Computed values

We ran ωB97M-V//ωB97X-D3(BJ) on gaseous RuFCl2 (name: dichlorofluororuthenium) and found that its electronic energy of the doublet relative to the quartet is 0.42 eV.